Formula; System; Method; Mean Al–host bond length (Al as an adatom) [Å]; Mean bond length ⟨d(Al–host)⟩ for Al in the first surface layer [Å]
clean Si(001)-2×1, strained by −1.5% in its plane; reaction Al (adatom) + Si (top layer) → Al (top layer) + Si (adatom) (incorporation of an adatom), 2.29 nm² cell; r²SCAN+rVV10; 2.56; 2.44